DFT results

We ran PBE+D3(BJ) on GeSi2O6 (#21) (biaxially strained by +2.25% in the (001) plane) and found that its computed direct gap E_g,dir is 4.502 eV.